First-principles data

At the DD-PBE0 level, interstitial H in amorphous In-Al oxide (In:Al = 2:1) (remark: a learned potential made the glass; leaves out levels buried in the valence band) shows a standard deviation over sites of the occupied Kohn-Sham level of H, charge -1 of 0.21 eV.